According to HSE06-D3(BJ), the band of the Se-H stretch of SeH bonded to Hf (one mode per cell) at the reacting site after the step O-HfCl3* + H2Se → O-HfCl2(SeH)* + HCl (earlier: HfCl4 binds at O-H and loses Cl as HCl) on hydroxylated α-cristobalite SiO2(101) (single silanols, 4.9 OH/nm²) (1.6 nm² supercell) (remark: such values missed their lab check in r2SCAN+rVV10; the product may have lower forms) has a harmonic frequency ω of 2439 1/cm.
According to r²SCAN ΔSCF on r²SCAN+rVV10 geometries, a Cl atom (in Cl3Ti; bonded to Ti; one of 3 alike) of the adsorbed product of the step O-H* + TiCl4 → O-TiCl3* + HCl on OH/H-terminated Ge(100)-(2×1) (one of each per dimer, all OH on the same side of the dimer row) (surface concentration Γ = 0.78 nm⁻²) (remark: its lab check passed, but had no case like this; the product may have lower forms) has a Cl 2p3/2 binding energy (referenced to the vacuum level of the adsorbate-free surface, calibrated to one measured line) of 203.75 eV.
At the r²SCAN level, an O atom (bonded to 3 Ga; 3.76 Å from the defect) at an O vacancy (charge +2; the missing O was bonded to 3 Ga; nearest metals Ga at 1.8 Å, Ga at 2.3 Å, Ga at 2.4 Å, Ga at 2.5 Å and In at 3.5 Å) in amorphous indium-gallium oxide (1:5 In:Ga) (remark: such values missed their lab check; a learned potential made the glass) shows a C_Q(¹⁷O) of 5.28 MHz and a quadrupolar asymmetry parameter ηQ of 0.60.
According to harmonic transition-state theory on RPBE//rev-vdW-DF2, the reaction WHCp2* → WH(Cp)* + (Cp)* on W(110) (remark: an adsorbate's ring lies on the surface, and has nearly left its metal) has a log10(kf/s⁻¹) at 200 °C of 11.2, a log10(kf/s⁻¹) at 300 °C of 11.4 and a log10(kf/s⁻¹) at 400 °C of 11.6.
At the r²SCAN level, migration of the Zn_Ca–Va_Ca pair in cubic CaF2 (path: the lowest for long-range travel, charge -2) (remark: a rival form or path lies close; it may have changed its form; not checked against measurements) shows a migration energy at -2% biaxial strain in the (001) plane for the most favorable orientation of 1.779 eV.
At the rev-vdW-DF2 level, Si in a subsurface interstitial site of stepped Rh(211) (1.4 Si atoms/nm², lowest-energy site 2.15–4.3 Å below the surface) (remark: this method missed its lab check on pure metals; metastable, as a structure with a displaced host atom lies over 1 eV lower) shows an absorption energy (Si taken from solid Si, negative if exothermic) of 1.78 eV and an energy referenced to silicon adsorbed on the surface of 4.01 eV.
According to r²SCAN ΔSCF on r²SCAN+rVV10 geometries, a C atom (bonded to H and 2 C; one of 3 alike) of intact adsorbed ZrCp(NMe2)3 on monoclinic ZrO2(-111) hydroxylated to 4.5 bridged OH groups/nm² (surface concentration Γ = 0.75 nm⁻²) (remark: its lab check passed, but had no case like this; partly dissociated, with a bond stretched by over 18%; a bond of the surface opens) has a C 1s binding energy (referenced to the vacuum level of the adsorbate-free surface, calibrated to one measured line) of 288.24 eV.
At the RPBE on r²SCAN+rVV10 geometries level, a single In atom on unsupported pristine monolayer hexagonal BN at 6% equibiaxial tensile strain (remark: not checked against measurements) shows a penetration barrier through the sheet from the landing site of 6.99 eV.
At the HSE level, Cd substituting for Al in luzonite Ga0.75Al0.25As (P-43m, No. 215) (ordered alloy) shows a shortest Cd–As separation, defect charge 0 of 2.56 Å, a Δr(Cd) from the lattice site, q = 0 of 0.04 Å, a shortest Cd–As separation, defect charge -1 of 2.57 Å and a Δr(Cd) from the lattice site, q = -1 of 0.01 Å.
At the r²SCAN level, the C-Co pair (C_Si–Co_i) in Si (ground-state structure at each charge state q) shows a defect relaxation volume for q = 0 of -24.4 Å3, a biaxial strain coefficient of the defect formation energy ((001) plane, tensile positive), lowest value over all orientations, charge state 0 of 147 meV/%, a maximum dE_f/dε over defect orientations for biaxial tensile strain in the (001) plane, charge state 0 of 266 meV/%, a rate of change of the formation energy with uniaxial-stress tensile strain along [110], q = 0, lowest value over orientations of 69 meV/% and a strain derivative of the defect formation energy for uniaxial stress along [110] (tensile strain positive), charge state 0, maximum over defect orientations of 143 meV/%.
At the transition-state theory on r²SCAN+rVV10 level, the ligand transfer F* + B(CH3)3 → CH3* + BF(CH3)2, which hands CH3 to a top Al atom (originally bonded to 5 F) on α-AlF3(01-12) (CN = 5 site) (surface unit cell of 1.92 nm²) (remark: this method missed its lab check on barriers; the products lie above the transition state) shows a log10(k/s⁻¹) from the adsorbed state at 150 °C of 4.8, a log10(k/s⁻¹) from the adsorbed state at 250 °C of 6.3 and a log10(k/s⁻¹) from the adsorbed state at 350 °C of 7.3.
At the HSE06 ΔSCF on r²SCAN geometries level, an O atom (neighbours In at 2.08 Å (which has 4 O), In at 2.23 Å (5 O), In at 2.24 Å (6 O); 3.19 Å from the defect) at interstitial H (charge -1; as H on metal; nearest metals In at 1.8 Å, In at 2.0 Å, In at 2.1 Å, Ga at 3.2 Å and In at 3.5 Å) in amorphous In-Ga oxide (In:Ga = 2:1) (remark: not checked against measurements; a learned potential made the glass; usually not the lowest form at this charge; without the cell's charged background, about 0.2 eV higher per unit of positive charge) shows an O 1s BE shift vs. mean O BE of the defect-free film of -0.08 eV.